amorphous mixed oxide of indium, gallium and zinc in the atomic proportions 3:2:1, O atom (bonded to 3 In; 3.74 Å from the defect) at interstitial H (charge +1; as a hydroxyl; nearest metals Zn at 2.3 Å, Ga at 2.4 Å, In at 2.6 Å, Ga at 3.0 Å and In at 3.0 Å) / DFT (r2SCAN) (remark: not checked against measurements; a learned potential made the glass; without the cell's charged background, about 0.2 eV higher per unit of positive charge; with the core hole its sign may differ) / ΔEB(O 1s, initial state) with respect to the pristine-film O average: -0.66 eV / initial-state ΔBE(O 1s) vs. the same atom without the defect: -0.05 eV
amorphous oxide of Ga and Zn in the atomic ratio 1:1, O atom (bonded to 2 Ga and 2 Zn; 2.36 Å from the defect) at an O vacancy (charge +2; the missing O was bonded to 1 Ga and 2 Zn; nearest metals Zn at 1.9 Å, Ga at 2.4 Å, Zn at 2.4 Å, Ga at 2.7 Å and Zn at 2.8 Å) / DFT (r2SCAN) (remark: not checked against measurements; a learned potential made the glass; without the cell's charged background, about 0.2 eV higher per unit of positive charge; with the core hole its sign may differ) / ΔEB(O 1s, initial state) with respect to the pristine-film O average: 0.52 eV / initial-state ΔBE(O 1s) vs. the same atom without the defect: 0.45 eV
amorphous oxide of Ga and Zn in the atomic ratio 5:1, O atom (bonded to 3 Ga; 2.87 Å from the defect) at interstitial H (charge -1; as a hydroxyl; nearest metals Zn at 2.5 Å, Ga at 2.5 Å, Ga at 2.5 Å, Ga at 2.6 Å and Ga at 2.8 Å) / DFT (r2SCAN) (remark: not checked against measurements; a learned potential made the glass; metals trap two of the electrons; includes a lasting rearrangement of the glass; without the cell's charged background, about 0.2 eV higher per unit of positive charge; with the core hole its sign may differ) / ΔEB(O 1s, initial state) with respect to the pristine-film O average: -0.28 eV / initial-state ΔBE(O 1s) vs. the same atom without the defect: -0.05 eV
amorphous oxide of In and Ga in the atomic ratio 3:1, O atom (of a hydroxyl; neighbours Ga at 2.05 Å (which has 5 O), In at 2.20 Å (6 O), In at 2.47 Å (5 O); H at 1.000 Å; 1.0 Å from the defect) at interstitial H (charge +1; as a hydroxyl; nearest metals Ga at 2.4 Å, In at 2.6 Å, In at 2.7 Å, In at 2.9 Å and In at 3.1 Å) / DFT (r2SCAN) (remark: not checked against measurements; a learned potential made the glass; without the cell's charged background, about 0.2 eV higher per unit of positive charge; with the core hole its sign may differ) / ΔEB(O 1s, initial state) with respect to the pristine-film O average: 0.61 eV / initial-state ΔBE(O 1s) vs. the same atom without the defect: 0.79 eV
amorphous oxide of In and Ga in the atomic ratio 1:5, O atom (bonded to 1 In and 2 Ga; 2.50 Å from the defect) at an O vacancy (charge +2; the missing O was bonded to 3 Ga; nearest metals Ga at 1.9 Å, Ga at 2.2 Å, Ga at 2.8 Å, Ga at 3.0 Å and Ga at 3.3 Å) / DFT (r2SCAN) (remark: not checked against measurements; a learned potential made the glass; includes a lasting rearrangement of the glass; without the cell's charged background, about 0.2 eV higher per unit of positive charge; with the core hole its sign may differ) / ΔEB(O 1s, initial state) with respect to the pristine-film O average: -0.75 eV / initial-state ΔBE(O 1s) vs. the same atom without the defect: -0.59 eV
amorphous InGaZnO4 of low density (5.53 g/cm³), O atom (bonded to 3 In and 1 Zn; 2.67 Å from the defect) at an O vacancy with one H 2.6 Å away (charge -1; as H on metal; the missing O was bonded to 2 In and 1 Zn; the metals nearest to the vacant site are In at 1.5 Å, In at 1.9 Å, Zn at 3.3 Å, Zn at 3.4 Å and Zn at 3.5 Å) / DFT (r2SCAN) (remark: not checked against measurements; a learned potential made the glass; the structure isn't a minimum in HSE06; metals trap two of the electrons, and in HSE06 such forms are almost never as stable as charge +1; without the cell's charged background, about 0.2 eV higher per unit of positive charge; with the core hole its sign may differ) / ΔEB(O 1s, initial state) with respect to the pristine-film O average: 0.29 eV / initial-state ΔBE(O 1s) vs. the same atom without the defect: -0.11 eV
amorphous oxide of In and Ga in the atomic ratio 1:2, O atom (bonded to 3 Ga; 3.68 Å from the defect) at interstitial H (charge -1; as a hydroxyl; nearest metals Ga at 2.4 Å, Ga at 2.5 Å, Ga at 2.5 Å, In at 2.9 Å and Ga at 3.2 Å) / DFT (r2SCAN) (remark: not checked against measurements; a learned potential made the glass; metals trap two of the electrons, and in HSE06 such forms are almost never as stable as charge +1; without the cell's charged background, about 0.2 eV higher per unit of positive charge; with the core hole its sign may differ) / ΔEB(O 1s, initial state) with respect to the pristine-film O average: 0.54 eV / initial-state ΔBE(O 1s) vs. the same atom without the defect: 0.15 eV
amorphous Ga-Zn oxide (Ga:Zn = 2:1), O atom (bonded to 1 Ga and 2 Zn; 3.21 Å from the defect) at an O vacancy with one H 3.5 Å away (charge -1; as H on metal; the missing O was bonded to 2 Ga and 1 Zn; the metals nearest to the vacant site are Ga at 1.3 Å, Ga at 1.8 Å, Zn at 2.1 Å, Ga at 3.2 Å and Ga at 3.5 Å) / DFT (r2SCAN) (remark: not checked against measurements; a learned potential made the glass; metals trap two of the electrons; without the cell's charged background, about 0.2 eV higher per unit of positive charge; with the core hole its sign may differ) / ΔEB(O 1s, initial state) with respect to the pristine-film O average: -0.48 eV / initial-state ΔBE(O 1s) vs. the same atom without the defect: -0.05 eV
amorphous mixed oxide of indium, gallium and zinc in the atomic proportions 2:1:3, O atom (bonded to 1 Ga and 2 Zn; 2.46 Å from the defect) at an O vacancy holding one H (charge -1; as H on metal; the missing O was bonded to 1 In, 1 Ga and 1 Zn; nearest metals Zn at 1.7 Å, Ga at 1.7 Å, In at 2.3 Å, In at 2.8 Å and Zn at 3.2 Å) / DFT (r2SCAN) (remark: not checked against measurements; a learned potential made the glass; it may ionize in a larger cell; metals trap two of the electrons, and in HSE06 such forms are almost never as stable as charge +1; without the cell's charged background, about 0.2 eV higher per unit of positive charge; with the core hole its sign may differ) / ΔEB(O 1s, initial state) with respect to the pristine-film O average: -0.44 eV / initial-state ΔBE(O 1s) vs. the same atom without the defect: -0.33 eV
amorphous mixed oxide of indium, gallium and zinc in the atomic proportions 2:3:1, O atom (bonded to 1 In and 2 Ga; 2.60 Å from the defect) at an O vacancy holding one H (charge +1; as H on metal; the missing O was bonded to 2 In and 2 Ga; nearest metals Ga at 1.9 Å, Ga at 2.2 Å, In at 2.4 Å, In at 2.4 Å and Zn at 3.5 Å) / DFT (r2SCAN) (remark: not checked against measurements; a learned potential made the glass; without the cell's charged background, about 0.2 eV higher per unit of positive charge; with the core hole its sign may differ) / ΔEB(O 1s, initial state) with respect to the pristine-film O average: -0.28 eV / initial-state ΔBE(O 1s) vs. the same atom without the defect: 0.24 eV
amorphous oxide of In and Zn in the atomic ratio 2:1, O atom (bonded to 3 In; 3.09 Å from the defect) at an O vacancy holding one H (charge +1; as H on metal; the missing O was bonded to 4 In; nearest metals In at 2.1 Å, In at 2.2 Å, In at 2.4 Å, In at 2.8 Å and Zn at 3.7 Å) / DFT (r2SCAN) (remark: not checked against measurements; a learned potential made the glass; the structure isn't a minimum in HSE06; without the cell's charged background, about 0.2 eV higher per unit of positive charge; with the core hole its sign may differ) / ΔEB(O 1s, initial state) with respect to the pristine-film O average: 0.35 eV / initial-state ΔBE(O 1s) vs. the same atom without the defect: 0.18 eV
amorphous mixed oxide of indium, gallium and zinc in the atomic proportions 2:1:2, O atom (bonded to 2 In and 1 Ga; 3.99 Å from the defect) at an O vacancy holding one H (charge +1; as H on metal; the missing O was bonded to 2 In and 1 Zn; nearest metals In at 2.0 Å, Zn at 2.1 Å, In at 2.1 Å, Zn at 2.9 Å and Ga at 3.6 Å) / DFT (r2SCAN) (remark: not checked against measurements; a learned potential made the glass; without the cell's charged background, about 0.2 eV higher per unit of positive charge; with the core hole its sign may differ) / ΔEB(O 1s, initial state) with respect to the pristine-film O average: -0.03 eV / initial-state ΔBE(O 1s) vs. the same atom without the defect: 0.00 eV
amorphous In-Ga oxide (In:Ga = 1:1), O atom (bonded to 2 In and 2 Ga; to 1 In and 2 Ga without the defect; 2.81 Å from the defect) at an O vacancy (charge +2; the missing O was bonded to 1 In and 2 Ga; nearest metals Ga at 1.8 Å, Ga at 2.3 Å, In at 2.5 Å, In at 3.1 Å and In at 3.4 Å) / DFT (r2SCAN) (remark: not checked against measurements; a learned potential made the glass; without the cell's charged background, about 0.2 eV higher per unit of positive charge; with the core hole its sign may differ) / ΔEB(O 1s, initial state) with respect to the pristine-film O average: 0.33 eV / initial-state ΔBE(O 1s) vs. the same atom without the defect: 0.02 eV
amorphous mixed oxide of indium, gallium and zinc in the atomic proportions 1:4:1, O atom (bonded to 3 Ga; 2.63 Å from the defect) at an O vacancy (charge 0; the missing O was bonded to 3 Ga; nearest metals Ga at 1.4 Å, Ga at 1.7 Å, Ga at 2.0 Å, Ga at 3.3 Å and Ga at 3.7 Å) / DFT (r2SCAN) (remark: not checked against measurements; a learned potential made the glass; includes a lasting rearrangement of the glass; with the core hole its sign may differ) / ΔEB(O 1s, initial state) with respect to the pristine-film O average: 0.07 eV / initial-state ΔBE(O 1s) vs. the same atom without the defect: 0.57 eV
amorphous oxide of In and Ga in the atomic ratio 2:1, O atom (bonded to 4 In; 3.37 Å from the defect) at an O vacancy holding one H (charge +1; as H on metal; the missing O was bonded to 3 In and 1 Ga; nearest metals In at 2.2 Å, In at 2.2 Å, In at 2.2 Å, Ga at 2.3 Å and Ga at 4.0 Å) / DFT (r2SCAN) (remark: not checked against measurements; a learned potential made the glass; without the cell's charged background, about 0.2 eV higher per unit of positive charge; with the core hole its sign may differ) / ΔEB(O 1s, initial state) with respect to the pristine-film O average: -0.01 eV / initial-state ΔBE(O 1s) vs. the same atom without the defect: 0.10 eV
amorphous mixed oxide of indium, gallium and zinc in the atomic proportions 10:1:1, O atom (bonded to 1 In and 3 Zn; 3.45 Å from the defect) at an O vacancy holding one H (charge +1; as H on metal; the missing O was bonded to 3 In and 1 Zn; nearest metals In at 2.2 Å, In at 2.3 Å, Zn at 2.7 Å, In at 2.7 Å and Zn at 3.6 Å) / DFT (r2SCAN) (remark: not checked against measurements; a learned potential made the glass; without the cell's charged background, about 0.2 eV higher per unit of positive charge; with the core hole its sign may differ) / ΔEB(O 1s, initial state) with respect to the pristine-film O average: -0.07 eV / initial-state ΔBE(O 1s) vs. the same atom without the defect: 0.04 eV
amorphous oxide of In and Zn in the atomic ratio 1:5, O atom (bonded to 1 In and 3 Zn; to 1 In and 2 Zn without the defect; 2.78 Å from the defect) at interstitial H (charge -1; as a hydroxyl; nearest metals Zn at 2.4 Å, Zn at 2.4 Å, Zn at 2.6 Å, Zn at 2.8 Å and In at 2.9 Å) / DFT (r2SCAN) (remark: not checked against measurements; a learned potential made the glass; it may ionize in a larger cell; metals trap two of the electrons, and in HSE06 such forms are almost never as stable as charge +1; without the cell's charged background, about 0.2 eV higher per unit of positive charge; with the core hole its sign may differ) / ΔEB(O 1s, initial state) with respect to the pristine-film O average: 0.21 eV / initial-state ΔBE(O 1s) vs. the same atom without the defect: 0.29 eV
amorphous In-Zn oxide (In:Zn = 5:1), O atom (bonded to 1 In and 3 Zn; 2.91 Å from the defect) at two interstitial H from a split H2 (charge 0; as one H on metal and a hydroxyl; the metals nearest to either H are In at 1.8 Å, Zn at 2.3 Å, In at 2.6 Å, In at 2.8 Å and In at 3.2 Å) / DFT (r2SCAN) (remark: not checked against measurements; a learned potential made the glass; with the core hole its sign may differ) / ΔEB(O 1s, initial state) with respect to the pristine-film O average: 0.13 eV / initial-state ΔBE(O 1s) vs. the same atom without the defect: -0.34 eV
amorphous Ga-Zn oxide (Ga:Zn = 1:5), O atom (bonded to 1 Ga and 3 Zn; 3.15 Å from the defect) at an O vacancy holding two H (charge +2; as one H on metal and a hydroxyl; the missing O was bonded to 1 Ga and 3 Zn; nearest metals Ga at 1.7 Å, Zn at 2.1 Å, Zn at 2.1 Å, Zn at 2.3 Å and Zn at 3.4 Å) / DFT (r2SCAN) (remark: not checked against measurements; a learned potential made the glass; without the cell's charged background, about 0.2 eV higher per unit of positive charge; with the core hole its sign may differ) / ΔEB(O 1s, initial state) with respect to the pristine-film O average: 0.16 eV / initial-state ΔBE(O 1s) vs. the same atom without the defect: 0.04 eV
amorphous In-Ga-Zn oxide (In:Ga:Zn = 4:1:1), O atom (bonded to 1 In and 2 Ga; to 2 In and 2 Ga without the defect; 3.42 Å from the defect) at interstitial H (charge -1; as a hydroxyl; nearest metals Zn at 2.4 Å, In at 2.6 Å, In at 2.7 Å, In at 3.0 Å and In at 3.3 Å) / DFT (r2SCAN) (remark: not checked against measurements; a learned potential made the glass; metals trap two of the electrons, and in HSE06 such forms are almost never as stable as charge +1; includes a lasting rearrangement of the glass; without the cell's charged background, about 0.2 eV higher per unit of positive charge; with the core hole its sign may differ) / ΔEB(O 1s, initial state) with respect to the pristine-film O average: 0.26 eV / initial-state ΔBE(O 1s) vs. the same atom without the defect: -0.17 eV